According to r²SCAN ΔSCF, an O atom (of a hydroxyl; neighbours Zn at 1.96 Å (which has 5 O), Zn at 2.11 Å (5 O), In at 2.26 Å (5 O); H at 0.974 Å; 0.97 Å from the defect) at interstitial H (charge +1; as a hydroxyl; nearest metals Zn at 2.3 Å, Zn at 2.4 Å, In at 2.5 Å, Ga at 2.7 Å and Ga at 3.4 Å) in a-InGaZnO$_{4}$ (low density, 5.53 g/cc) (remark: a learned potential made the glass; without the cell's charged background, about 0.2 eV higher per unit of positive charge) has an O 1s core-level shift (CLS) from the mean O binding energy in the pristine film of 1.62 eV.